Simulation summary

Crystal, Symmetry, Method, Remark, Formation energy referenced to the P-6m2 phases of AlBNAs and AlBNSb [meV atom⁻¹]
Al4B4N4SbAs3, P-6m2, PET-MAD-S 1.6+D3(BJ) (machine-learned potential), doubtful: the cell and its end members may not have kept one structure, -1.112